formula & symmetry & functional & remark & net magnetic moment μ [μB/atom] \\
\hline
ScCu6Si2 & P4/mmm & r2SCAN meta-GGA & - & 0.00 \\
rocksalt stannous selenide & Fm-3m & r²SCAN+rVV10 & - & 0.00 \\
Lu6UO12 & R-3 & r²SCAN+rVV10 & - & 0.00 \\
Bi2Ge3O9 & P6_3/m & HSEsol & - & 0.00 \\
gallium monotelluride & I4/mmm & DFT (PBEsol) & - & 0.00 \\
anorpiment (arsenious sulfide) & - & r²SCAN+rVV10 & - & 0.00 \\
WSi2O6 & C2/c & r²SCAN+U & the magnetic order is undecided & 0.22 \\
GdCoAl5 & P4/mmm & r²SCAN+rVV10 & - & 0.00 \\